First-principles data

hybrid DFT (HSE06) gives vanadium on the Si site in alpha-quartz SiO2 (charge -1, spin 1, about C2 symmetry, nucleus: O with 2 Si at 1.60 to 1.63 Å, 4.1 Å from the atom with the most spin, mean of 2 alike) an a_iso(¹⁷O) of -0.55 MHz, an anisotropic ¹⁷O hyperfine coupling constant b (A∥ = a + 2b) of -0.19 MHz, a quadrupolar coupling constant χ of oxygen-17 of -5.13 MHz, a η of 0.31 and a N↑ − N↓ in the atom's Voronoi cell of 0.001 electrons.

r2SCAN on HSE06 geometries gives the (H_i–v_O) defect complex in HfZrO4 (#7) (polar orthorhombic phase, Hf and Zr in alternate (001) planes, charge -2, spin 1/2, on the O site with 1 Hf and 2 Zr at a mean 2.11 Å, about C1 symmetry, nucleus: O with 2 Hf at 2.02 to 2.08 Å and 1 Zr at 2.15 Å, 3.24 Å from the atom with the most spin) (remark: in a test radical the isotropic part was over 25% off the all-electron value) an a_iso(¹⁷O) of -11.7 MHz and an anisotropic ¹⁷O hyperfine coupling constant b (A∥ = a + 2b) of -5.08 MHz.

hybrid DFT (HSE06) gives the (v_N–O_N) defect complex in sinoite (Si2N2O) (charge -1, spin 1/2, about C1 symmetry, nucleus: O with 2 Si at 1.63 to 1.65 Å, part of the defect, 2.59 Å from the atom with the most spin) an a_iso(¹⁷O) of -28.2 MHz, an anisotropic ¹⁷O hyperfine coupling constant b (A∥ = a + 2b) of -1.74 MHz, a quadrupolar coupling constant χ of oxygen-17 of -5.10 MHz, a η of 0.54, a N↑ − N↓ in the atom's Voronoi cell of 0.025 electrons and a s-projected spin magnetization within the atom's PAW sphere of 0.003 electrons.

hybrid DFT (HSE06) gives the (v_O–In_Hf) defect complex in monoclinic HfO2 (charge +2, spin 1/2, on the O site with 3 Hf at a mean 2.08 Å, about C1 symmetry, nucleus: O with 3 Hf at 2.04 to 2.20 Å, 2.5 Å from the atom with the most spin) an a_iso(¹⁷O) of -24.7 MHz, an anisotropic ¹⁷O hyperfine coupling constant b (A∥ = a + 2b) of -22.4 MHz, a quadrupolar coupling constant χ of oxygen-17 of -2.53 MHz, a η of 0.68, a N↑ − N↓ in the atom's Voronoi cell of 0.132 electrons and a s-projected spin magnetization within the atom's PAW sphere of 0.004 electrons.

DD-PBE0 on HSE06 geometries gives the Sb_Al defect in α-Al2O3 (charge +1, spin 1/2, about C3 symmetry, nucleus: O with 3 Al at 1.85 to 1.97 Å and 1 Sb at 2.04 Å, 2.04 Å from the atom with the most spin, mean of 3 alike) (remark: this charge is never the stable one) an a_iso(¹⁷O) of -126 MHz, an anisotropic ¹⁷O hyperfine coupling constant b (A∥ = a + 2b) of -27.9 MHz, a quadrupolar coupling constant χ of oxygen-17 of 2.72 MHz and a N↑ − N↓ in the atom's Voronoi cell of 0.159 electrons.

r2SCAN on HSE06 geometries predicts that the (v_O–v_O) defect complex in hexagonal La2O3 (charge +1, spin 1/2, on the O site with 6 La at a mean 2.73 Å and the O site with 4 La at a mean 2.39 Å, about Cs symmetry, nucleus: O with 6 La at 2.55 to 2.80 Å, 6.18 Å from the atom with the most spin, mean of 2 alike) (remark: in a test radical the isotropic part was over 25% off the all-electron value) has an a_iso(¹⁷O) of -5.29 MHz and an anisotropic ¹⁷O hyperfine coupling constant b (A∥ = a + 2b) of -0.71 MHz.

r2SCAN on HSE06 geometries predicts that the C_O defect in monoclinic ZrO2 (#14) (charge +3, spin 1/2, on the O site with 3 Zr at a mean 2.09 Å, about C1 symmetry, nucleus: O with 4 Zr at 2.14 to 2.32 Å, 2.56 Å from the atom with the most spin) (remark: in a test radical the isotropic part was over 25% off the all-electron value) has an a_iso(¹⁷O) of -12.9 MHz and an anisotropic ¹⁷O hyperfine coupling constant b (A∥ = a + 2b) of -3.02 MHz.

r2SCAN on HSE06 geometries gives the Al_Ti defect in anatase TiO2 (#141) (charge +1, spin 1, about Cs symmetry, nucleus: O with 1 Al at 1.98 Å and 2 Ti at 2.10 to 2.28 Å, with the most spin, mean of 2 alike) (remark: a lower, rearranged state exists; in a test radical the isotropic part was over 25% off the all-electron value) an a_iso(¹⁷O) of -48.2 MHz and an anisotropic ¹⁷O hyperfine coupling constant b (A∥ = a + 2b) of -60.4 MHz.

hybrid DFT (HSE06) gives the (v_Zn–v_Zn) defect complex in InGaZnO4 (#10) (Ga and Zn ordered in rows, charge -1, spin 1/2, about C1 symmetry, nucleus: O with 1 O at 1.31 Å and 1 Ga at 2.00 Å, 1.31 Å from the atom with the most spin) an a_iso(¹⁷O) of -44.1 MHz, an anisotropic ¹⁷O hyperfine coupling constant b (A∥ = a + 2b) of -82.0 MHz, a quadrupolar coupling constant χ of oxygen-17 of -13.7 MHz, a η of 0.83, a N↑ − N↓ in the atom's Voronoi cell of 0.469 electrons and a s-projected spin magnetization within the atom's PAW sphere of 0.008 electrons.

hybrid DFT (HSE06) gives the (N_O–C_O) defect complex in beta-Ga2O3 (#12) (charge 0, spin 1/2, on the O site with 3 Ga at a mean 1.87 Å and the O site with 3 Ga at a mean 1.87 Å, about Cs symmetry, nucleus: O with 3 Ga at 1.84 to 1.96 Å, 3.11 Å from the atom with the most spin, mean of 2 alike) (remark: this charge is never the stable one) an a_iso(¹⁷O) of -17.0 MHz, an anisotropic ¹⁷O hyperfine coupling constant b (A∥ = a + 2b) of -5.21 MHz, a quadrupolar coupling constant χ of oxygen-17 of 6.91 MHz, a η of 0.03, a N↑ − N↓ in the atom's Voronoi cell of 0.031 electrons and a s-projected spin magnetization within the atom's PAW sphere of 0.002 electrons.

r2SCAN on HSE06 geometries predicts that interstitial O in cubic Y2O3 (Ia-3) (charge -1, spin 1/2, about C1 symmetry, nucleus: O with 4 Y at 2.23 to 2.30 Å, 2.71 Å from the atom with the most spin) (remark: this charge is never the stable one; in a test radical the isotropic part was over 25% off the all-electron value) has an a_iso(¹⁷O) of -12.2 MHz and an anisotropic ¹⁷O hyperfine coupling constant b (A∥ = a + 2b) of -9.29 MHz.